Computed values

Ca,Nb-codoped polar orthorhombic HfO2 (Pca2₁) with 6.25% Ca and 12.5% Nb on the cation sites, σ = 0, Hf26Nb4Ca2O64 SQS (one configuration), homogeneous P reversal through P4_2/nmc
functional: r2SCAN+rVV10
remark: this method missed its lab check; the tetragonal structure is distorted; real films switch at far lower fields
intrinsic coercive field for forward switching, from the steepest slope of the energy path: 15.0 MV/cm
ideal coercive field from the steepest point of the switching energy profile, backward: 11.9 MV/cm